Within HSE06 ΔSCF on r2SCAN geometries, an O atom (neighbours Zn at 1.89 Å (which has 3 O), Ga at 1.91 Å (5 O), Ga at 1.94 Å (6 O)) in Ga-Zn-O in the amorphous phase (Ga:Zn at. ratio 5:1) (defect-free, melt-quenched sample 6) (remark: not checked against measurements; a learned potential made the glass) is found to have a XPS chemical shift ΔEb of the O 1s level relative to its mean in the defect-free film of -1.15 eV.